{"formula": "rhodium sesquioxide (Rh2O3)", "sg": "R-3c", "case": "(0001) surface, film 7.0 angstroms in thickness", "xc": "DFT (r2SCAN)", "E_vac − E_VBM [eV]": 5.06}
{"formula": "Bi2SSe2", "sg": "R-3m", "case": "2D slab, thickness of 2 layers", "xc": "r²SCAN+rVV10", "E_vac − E_VBM [eV]": 5.93}
{"formula": "ScPO4", "sg": "I-4", "case": "(100) surface, 5.7 Å film", "xc": "DFT (PBE)", "E_vac − E_VBM [eV]": 7.75}
{"formula": "monoclinic ZrO2", "sg": "P21/c", "case": "(100) surface, 10.1 Å film", "xc": "revPBE", "E_vac − E_VBM [eV]": 6.91}